Calculated properties

Crystal; Symmetry; Method; Remark; Result
V2Se3; P-1; PET-OMat-S (machine-learned potential); not the ground state; lowest zone-center optical phonon frequency (negative if imaginary) 55.99 1/cm
Sn2Ni; I4/mcm, tetragonal; r2SCAN; -; calculated band gap 0.00 eV